DFT results

Compound  Symmetry  Theory  Mean Bader basin volume (Ba) [Å³]  Mean Bader basin volume (In) [Å³]  Mean Bader basin volume (Ge) [Å³]  Mean Bader basin volume (As) [Å³]
Ba2In2Ge2As  C2/m  r²SCAN  29.6  32.6  29.5  33.6